Calculated properties

Within r²SCAN, brittle cleavage along a (111) sheet of Ta solutes occupying Rh lattice sites in Rh [Fm-3m] (Ta coverage 4.0 atoms nm⁻² or 1 per 4 primitive 1×1 cells, no net cell charge, cleavage through a 2.19 Å interlayer gap) (remark: r2SCAN probably overstates the clean faces' magnetism) is found to have a decohesion energy without relaxation at a separation of 0.25 Å beyond the equilibrium interplanar spacing of 0.454 J m-2, a decohesion energy without relaxation at a separation of 0.45 Å beyond the equilibrium interplanar spacing of 1.135 J m-2, a decohesion energy without relaxation at a separation of 0.49 Å beyond the equilibrium interplanar spacing of 1.279 J m-2, a decohesion energy without relaxation at a separation of 0.65 Å beyond the equilibrium interplanar spacing of 1.849 J m-2, a decohesion energy without relaxation at a separation of 0.9 Å beyond the equilibrium interplanar spacing of 2.647 J m-2 and a decohesion energy without relaxation at a separation of 1.4 Å beyond the equilibrium interplanar spacing of 3.778 J m-2. An O atom (bonded to 3 In and 1 Zn; 3.12 Å from the defect) at interstitial H (charge +1; as a hydroxyl; nearest metals Zn at 2.5 Å, In at 2.6 Å, Zn at 2.7 Å, Ga at 2.9 Å and Zn at 2.9 Å) in amorphous phase of In-Ga-Zn-O with 2:1:1 cation stoichiometry was studied in HSE06 on r2SCAN geometries (remark: such values missed their lab check; a learned potential made the glass; includes a lasting rearrangement of the glass), where its C_Q(¹⁷O) equals 2.87 MHz. Within PBEsol ΔSCF on r2SCAN+rVV10 geometries, a surface O atom (bonded to 3 Hf, and to Sn of the adsorbate; 1.6 Å below the adsorbate-free surface's top heavy atom) beside the adsorbed product of the step O-H* + Sn(NMe2)4 → O-Sn(NMe2)3* + HNMe2 on hydroxylated m-HfO2(-111) termination (per nm²: 2.3 terminal OH, 2.3 μ-OH, 2.3 H2O) (surface concentration Γ = 0.76 nm⁻²) (remark: its lab check passed, but had no case like this; the product may have lower forms) is found to have a binding energy Eb of the oxygen 1s level with respect to the vacuum level of the surface without adsorbates (calibrated to one measured line) of 534.73 eV and an O 1s core-level shift with respect to the substrate line of -0.15 eV. Within ωB97M-V/SMD//B3LYP-D4, the SiGe model cluster Si(GeH3)(OH)2-GeH3 at the first transition state of its silicon–germanium bond cleavage by HF in aqueous medium (6 further explicit waters, etchant at 1 mol/L, associative path; at this point: Si-F forms) is found to have a Si(central)–Ge(leaving) Wiberg index of 0.92, an intrinsic atomic orbital (IAO) charge on the Si center of 1.15 e, an IAO charge on the leaving Ge of 0.17 e and a Wiberg bond index of the forming Si–F bond of 0.14. Within LAK on r2SCAN geometries, an O atom (bonded to 4 In; 3.88 Å from the defect) at an O vacancy with one H 2.1 Å away (charge -1; as H on metal; the missing O was bonded to 3 In; the metals nearest to the vacant site are In at 1.6 Å, In at 1.8 Å, In at 2.1 Å, In at 3.6 Å and In at 3.8 Å) in In2O3 in the amorphous state (remark: such values missed their lab check; a learned potential made the glass; it may ionize in a larger cell; metals trap two of the electrons, and in HSE06 such forms are almost never as stable as charge +1) is found to have a C_Q(¹⁷O) of -2.27 MHz. Within r2SCAN with semicore states, an O atom (bonded to 4 Zn at 1.93 to 2.28 Å) in amorphous InZnO_x (In/Zn = 1/5) (non-defective cell, melt-quench realization 4) (remark: such values missed their lab check; a learned potential made the glass) is found to have a C_Q(¹⁷O) of 0.91 MHz. Ir-site Ag in IrO2 [P4_2/mnm] (chemical-potential range limited by precipitation of the pure elements or by vacancies forming spontaneously, without other compounds as competing phases) was studied in optB86b-vdW on r2SCAN geometries (remark: not checked against measurements), where its heat of solution of bulk silver at the Ir-rich limit equals 2.71 eV and its heat of solution of bulk silver at the O-rich limit equals -0.13 eV. A Zn atom (bonded to 4 O; 3.60 Å from the defect) at an O vacancy (charge +2; the missing O was bonded to 2 Ga and 1 Zn; nearest metals Zn at 2.8 Å, Ga at 2.9 Å, Ga at 3.0 Å, Zn at 3.0 Å and Ga at 3.3 Å) in amorphous GaZnO_x (Ga/Zn = 1/2) was studied in LAK on r2SCAN geometries (remark: such values missed their lab check; a learned potential made the glass; includes a lasting rearrangement of the glass; the sign means little, as η is near 1), where its C_Q(⁶⁷Zn) equals -20.3 MHz. interstitial C near the polar-face SiO2/4H-SiC interfaces, model 3 (position 0.6 Å inside a-SiO2 from interface 2, SiO2 on the (000-1) C face of 4H-SiC, charge state +2: 1 C + 1 O, charge state -2: 1 C + 1 H + 1 O + 1 Si) was studied in HSE06 (remark: one site in one model; includes a wider rearrangement of the stack; the defect moves or rebonds away from this site; a charge may be bound only by the small cell; this method missed its lab check), where its effective Hubbard correlation energy U of the defect at charge -1 equals -0.91 eV. Within r²SCAN, interstitial As at the perfect 60° dislocation in Si [Fd-3m] (Burgers vector 1/2⟨110⟩, line along ⟨110⟩, glide plane (111), core structure: glide set, with a 5/7 ring and its core atoms paired along the line, one defect per 15.4 Å of line) (remark: this method missed its lab check; the clean dislocation would itself be charged) is found to have a binding energy to the dislocation in charge state 0 (positive = attractive) of 2.90 eV. Within HSE06, Mg replacing Al near the interface of an amorphous Al2O3 layer on amorphous InGaZnO4 (4-coordinated site (all O) in amorphous Al2O3, 0.5 Å away from interface 2) (remark: one site in one model; a metastable level; involves a charge at which the stack's own anions bond to each other; not converged with the cell's size; this method missed its lab check; includes rebonding) is found to have a total mass-weighted displacement, +1/0 of 5.3 amu^½ Å. Within r²SCAN, Y at the bcc Mo Σ17 (530)[001] symmetric tilt grain boundary (solute swapped for a Mo atom 0.5 Å from the plane of the boundary, one per 0.87 nm² of boundary area) (remark: this method missed its lab check) is found to have an E_seg relative to a substitutional site in bulk Mo (negative if bound) of 0.06 eV. The reaction 1/2 H2(g) → H(surface) on Ge(110) bearing one H per top Ge atom, following adsorption of 4.4 H per nm² (cell area 1.36 nm²) was studied in RPBE//r2SCAN+rVV10 (remark: r2SCAN+rVV10 missed its lab check on metals; a rebuilt layer, which a real surface needn't reach), where its average reaction energy from zero to this coverage equals 0.23 eV. the gas-phase dissociation SbCl2(OiPr)⁺ → SbCl2⁺ + OiPr was studied in ωB97M-V//ωB97X-D3(BJ) (remark: not checked against measurements; the ion is at best metastable), where its reaction energy for dissociation at 0 K equals 1.98 eV. The band of the umbrella of CH3 bonded to Si (3 modes per cell) at the reacting site after the step O-H* + SiMe3(NMe2) → O-SiMe3* + HNMe2 on amorphous InGaZnO4 with 6.9 OH per nm² (1.2 nm² cell) was studied in rev-vdW-DF2 (remark: such values missed their lab check in r2SCAN+rVV10; one small patch, and a learned potential made the glass; the product may have lower forms), where its intensity-weighted band centre (harmonic) equals 1228 1/cm. the F-43m AlP host with silicon incorporated at 1.56% of the aluminum lattice positions (3.8×10²⁰ cm⁻³) (host at its undoped r2SCAN lattice constants, with an ordered array of neutral impurities) was studied in r²SCAN (remark: not checked against measurements), where its mean lattice strain Δa/a on cell relaxation equals -0.098 %, its ratio of linear lattice strain to dopant concentration, ε/N equals -2.59 Å3 and its calculated lattice-strain contribution to the doping-induced band gap change equals -0.005 eV.